DFT results

PBEsol predicts that the perovskite compound BaTiO3 ((110) film, -2% biaxial epitaxial strain, Amm2, a_pc ≤ b_pc) (remark: not checked against measurements) has an average polar displacement of Ti along a of 0.108 Å, a site-averaged Ti polar displacement δ_b of 0.108 Å and an average polar displacement of Ti along c of 0.000 Å.
PBEsol predicts that rutile-type TiO2 with 1 Be on the Ti sublattice and 2 F on the O sublattice per 8-formula-unit cell (most stable configuration found, cell and ions fully relaxed, Cm symmetry, ideal rutile axes (a ≤ b)) (remark: not checked against measurements; undoped rutile TiO2 comes out much too soft; includes local shifts around the defects) has an average polar displacement of Ti along a of 0.053 Å, a site-averaged Ti polar displacement δ_b of 0.006 Å and an average polar displacement of Ti along c of 0.000 Å.
PBEsol gives TiO2 in the rutile structure with Er on 2 of the Ti sites and 1 O site left vacant in 8 formula units (energetically preferred among the configurations studied, free of stress, space group No. 44 (Imm2), a ≤ b (ideal rutile host axes)) (remark: not checked against measurements; undoped rutile TiO2 comes out much too soft; includes local shifts around the defects) an average polar displacement of Ti along a of 0.079 Å, a site-averaged Ti polar displacement δ_b of 0.079 Å, an average polar displacement of Ti along c of 0.000 Å and a polarization estimated from nominal ionic charges of 10.1 μC cm⁻².
LDA gives a perovskite SrTiO3/CaTiO3 (111) superlattice (1 and 1 cation planes in turn, stress-free, space group Pmn21, pseudocubic axes a ≤ b ≤ c) (remark: not checked against measurements; omits the quantum motion that keeps real SrTiO3 non-polar) an average polar displacement of Ti along a of 0.000 Å, a site-averaged Ti polar displacement δ_b of 0.026 Å and an average polar displacement of Ti along c of 0.026 Å.
LDA predicts that La/Al co-doped SrTiO3 perovskite (1 La replacing Sr and 1 Al replacing Ti per 4 f.u.) (lowest-energy configuration found, (001) film under -2% biaxial strain, space group P2, pseudocubic axes with a ≤ b) (remark: not checked against measurements; for one orientation of the dopants; omits the quantum motion that keeps real SrTiO3 non-polar; includes local shifts around the defects) has an average polar displacement of Ti along a of 0.000 Å, a site-averaged Ti polar displacement δ_b of 0.000 Å, an average polar displacement of Ti along c of 0.006 Å and a polarization estimated from nominal ionic charges of 0.4 μC cm⁻².
PBEsol gives perovskite-type SrTiO3 in which barium replaces 1 of the strontium atoms in 4 formula units ((001) film clamped to the lattice of LaNiO3, space group Cmm2, pseudocubic axes a ≤ b) (remark: not checked against measurements; for one orientation of the dopants; omits the quantum motion that keeps real SrTiO3 non-polar; includes local shifts around the defects) an average polar displacement of Ti along a of 0.000 Å, a site-averaged Ti polar displacement δ_b of 0.000 Å and an average polar displacement of Ti along c of 0.189 Å.
LDA gives rutile TiO2 with 2 Ga for Ti and 1 O vacancy in 8 formula units (lowest arrangement found, stress-free, space group Cm, the ideal rutile cell's axes a ≤ b) (remark: not checked against measurements; functionals disagree on whether it's polar; undoped rutile TiO2 comes out much too soft; includes local shifts around the defects) an average polar displacement of Ti along a of 0.058 Å, a site-averaged Ti polar displacement δ_b of 0.058 Å and an average polar displacement of Ti along c of 0.071 Å.
LDA gives rutile TiO2 with 1 Ta for Ti and 1 N for O in 16 formula units (lowest arrangement found, stress-free, space group Cm, the ideal rutile cell's axes a ≤ b) (remark: not checked against measurements; functionals disagree on how polar it is; undoped rutile TiO2 comes out much too soft; includes local shifts around the defects) an average polar displacement of Ti along a of 0.009 Å, a site-averaged Ti polar displacement δ_b of 0.009 Å and an average polar displacement of Ti along c of 0.000 Å.
r²SCAN+rVV10 predicts that La/Ga co-doped CaTiO3 perovskite (2 La replacing Ca and 2 Ga replacing Ti per 8 f.u.) (single SQS, zero stress, space group Pm, pseudocubic axes a ≤ b ≤ c) (remark: not checked against measurements; the perovskite cell's tilts and polarity may come from its cation order; includes local shifts around the defects) has an average polar displacement of Ti along a of 0.000 Å, a site-averaged Ti polar displacement δ_b of 0.023 Å and an average polar displacement of Ti along c of 0.019 Å.
r²SCAN+rVV10 predicts that TiO2 in the rutile structure with Sr on 1 of the Ti sites and 1 O site left vacant in 8 formula units (most stable configuration found, cell and ions fully relaxed, Cm symmetry, ideal rutile axes (a ≤ b)) (remark: not checked against measurements; undoped rutile TiO2 comes out much too soft; includes local shifts around the defects) has an average polar displacement of Ti along a of 0.012 Å, a site-averaged Ti polar displacement δ_b of 0.012 Å, an average polar displacement of Ti along c of 0.011 Å and a polarization estimated from nominal ionic charges of 3.5 μC cm⁻².
LDA predicts that TiO2 in the rutile structure with Al on 2 of the Ti sites and 1 O site left vacant in 8 formula units (lowest arrangement found, (101) film at 0% biaxial strain, space group Cm, the ideal rutile cell's axes) (remark: not checked against measurements; undoped rutile TiO2 comes out much too soft; includes local shifts around the defects) has an average polar displacement of Ti along a of 0.033 Å, a site-averaged Ti polar displacement δ_b of 0.033 Å, an average polar displacement of Ti along c of 0.041 Å and a polarization estimated from nominal ionic charges of 11.5 μC cm⁻².
PBEsol gives perovskite-type SrTiO3 in which hafnium replaces 1 of the titanium atoms in 4 formula units (biaxially strained (001) film, ε = +3%, space group P2, pseudo-cubic frame with a ≤ b) (remark: not checked against measurements; for one orientation of the dopants; its symmetry isn't settled; omits the quantum motion that keeps real SrTiO3 non-polar; includes local shifts around the defects) an average polar displacement of Ti along a of 0.144 Å, a site-averaged Ti polar displacement δ_b of 0.144 Å and an average polar displacement of Ti along c of 0.000 Å.